compound  symmetry  theory  result
YFeC2  Amm2  r2SCAN  largest atomic moment 1.80 μB; magnetisation 0.00 T; size of the spin polarisation at Fermi level 0.0 %; lead of parallel spins over the best other order -29 meV per magnetic atom
GaSb:Ge (35% AlSb, [Ge] = 10^19.38 cm⁻³, growth temperature 700 °C, anion share 0)  -  HSE (33% exact exchange) defect energies in mass action  log10 of the holes per cm³ 19.38; log10 of the solubility per cm³ 20.14; supersaturation -0.339 eV